Simulation summary

compound; case; functional; mean length of the stretching bonds [Å]
α-cristobalite SiO2(101) with 4.9 single silanols per nm²; "band of the O-H stretch of hydrogen-bonded OH bonded to Ge (the higher in wavenumber of 2 such; one mode per cell) at the reacting site before the step Ge-O-H* + Hf(NMe2)4 → Ge-O-Hf(NMe2)3* + HNMe2 (earlier: GeCl4 binds at O-H and loses Cl as HCl, then H2O replaces the grafted group's Cl with OH, releasing HCl (three times)), 1.6 nm² cell"; rev-vdW-DF2; 0.990